DFT results

| Crystal | Symmetry | System | Theory | Result | measured |
|---|---|---|---|---|---|
| Ta2HfW3 | Cmmm | in the unit cell of Ta2NbW3 | PBEsol | density of states within about 0.2 eV of the Fermi level 0.918 states/eV per atom; Drude plasma energy (mean over directions) 7.429 eV; resistivity times mean free path, ρλ (mean over directions) 6.145 10⁻¹⁶ Ω m² | - |
| Heusler MnCo2Sn | - | biaxial ε_∥ = -1.5%, (001) plane | LDA | density of states within about 0.2 eV of the Fermi level 0.398 states/eV per atom; mean Fermi velocity 4.497 10⁵ m/s; spin polarisation near the Fermi level 43.73 %; largest spin moment on one atom 2.980 μB; energy relative to the unstrained cell 4.140 meV/atom; mean in-plane stress, positive in tension -3.546 GPa | unstrained MnCo2Sn (L2_1, Fm-3m): ordered moment 3.6 μB (for Mn) |
| PbGeTe4 | I422 | biaxial ε_∥ = +1%, (001) plane | r2SCAN | density of states within about 0.2 eV of the Fermi level 0.114 states/eV per atom; energy relative to the unstrained cell 1.685 meV/atom; mean in-plane stress, positive in tension 0.874 GPa | - |
| Ca2In3Sn | Cm | - | r2SCAN+SOC | density of states within about 0.2 eV of the Fermi level 0.349 states/eV per atom | - |